Formula  Space group  Theory  ΔEf [eV/atom]  measured
K2Ba4Zn5Sn29  R3  r2SCAN+rVV10  -0.29  -
tetragonal Zn2TiGeN4  I-4  DFT (r2SCAN)  -0.67  -
tetragonal RuRhAl4  P4/mmm  DFT (r2SCAN)  -0.79  -
NaCu7Ti2Se8  P-4m2  DFT (r2SCAN)  -0.68  -
α-cristobalite SiO2  P41212  hybrid DFT (HSE06)  -2.93  formation enthalpy -909.5 kJ/mol, or -3.142 eV/atom (α-cristobalite, 298 K)
rhombohedral Sr2N  R-3m  DFT (r2SCAN)  -0.68  -
V3O7  Pmm2  r2SCAN+U+rVV10  -2.26  V3O7 (C2/c): formation enthalpy -2327.9 kJ/mol (298 K)
monoclinic Sn6As7P  C2  r2SCAN+rVV10  -0.06  -